LDA predicts that ordered LiIn0.5Ga0.5S1.5Se0.5 (space group P1) has an E_form of -1.02 eV per atom.
MACE-MPA-0 (machine-learned potential) gives Zn2AuRu (space group P4/mmm) an E_form of -0.12 eV per atom.
r²SCAN+rVV10 gives Ga2CuCaGe (space group I4mm) (remark: doubtful: it includes the strain energy of another functional's geometry) an E_form of -0.44 eV per atom.
MACE-MPA-0 (machine-learned potential) gives TiAg2CaS4 (space group I-4) an E_form of -0.99 eV per atom.
PET-MAD-S 1.6 (machine-learned potential) gives Au2SnSTe2 (space group P3m1) an E_form of -0.05 eV per atom.
GGA-PBEsol predicts that SnAgBaNaTe4 (space group I-4) has an E_form of -0.68 eV per atom.
PET-OMat-S+D3(BJ) (machine-learned potential) gives Ga5P2As3 (space group Imm2) an E_form of -0.33 eV per atom.
MACE-MPA-0+D3(BJ) (machine-learned potential) gives PtS2O8 (space group C2/m) an E_form of -1.16 eV per atom.